{"formula": "Hg3 Mg1 Se1 Te3", "sg": "No. 156", "xc": "HSE", "E_f [eV/atom]": -0.45}
{"formula": "Al1 N4 Sc3", "sg": "No. 10", "xc": "GGA-PBEsol", "E_f [eV/atom]": -1.83}
{"formula": "C1 Ga1 Re2", "sg": "No. 12", "xc": "GGA-PBEsol", "E_f [eV/atom]": 0.27}
{"formula": "AlPO4", "sg": "P6422", "measured": "AlPO4 (hexagonal, P3121): formation enthalpy = -1734 kJ/mol (298.15 K)", "xc": "SevenNet-0 (machine-learned potential)", "E_f [eV/atom]": -2.69}
{"formula": "dialuminum tritelluride", "sg": "No. 109", "measured": "Al2Te3 (phase not stated): formation enthalpy = -76.2 kcal/mol (298 K, calorimetry)", "xc": "r²SCAN", "E_f [eV/atom]": -0.54}
{"formula": "Cu5 Mn3", "sg": "No. 10", "xc": "HSE", "remark": "doubtful: it includes the strain energy of another functional's geometry", "E_f [eV/atom]": 0.13}
{"formula": "Ag1 As2 Cs5", "sg": "No. 166", "xc": "PET-OMat-S+D3(BJ) (machine-learned potential)", "E_f [eV/atom]": -0.33}
{"formula": "Cu4 Nb1 Rh1", "sg": "No. 216", "xc": "RPA@r2SCAN", "E_f [eV/atom]": -0.12}
{"formula": "Co3 Ge2 Si1", "sg": "No. 164", "xc": "GGA-PBEsol", "E_f [eV/atom]": -0.23}
{"formula": "Al1 Mg4 O7 Sc1", "sg": "No. 194", "xc": "DFT-LDA", "remark": "doubtful: it includes the strain energy of another functional's geometry", "E_f [eV/atom]": -3.08}
{"formula": "In1 Sc1 Se2", "sg": "No. 164", "xc": "HSE", "remark": "doubtful: it includes the strain energy of another functional's geometry", "E_f [eV/atom]": -1.32}
{"formula": "Ba2MgMoO6", "sg": "Fm-3m", "xc": "r²SCAN", "remark": "doubtful: it includes the strain energy of another functional's geometry", "E_f [eV/atom]": -2.94}